{"compound": "RbBC", "space_group": "P6₃/mmc, No. 194", "method": "vdW-DF3-opt1", "volume [Å³/atom]": 12.6}
{"compound": "Al2In2PAsSb2", "space_group": "Fmm2", "method": "TASK", "hole mass (harmonic mean over directions) [m_e]": 0.196}